Calculated properties

Sc4Hf4CoIr3Cu4 (P-43m); BEEF-vdW (remark: doubtful: it includes the strain energy of another functional's geometry); mixing energy relative to ScHfIrCu and ScHfCoCu in the F-43m structure: 0.902 meV per atom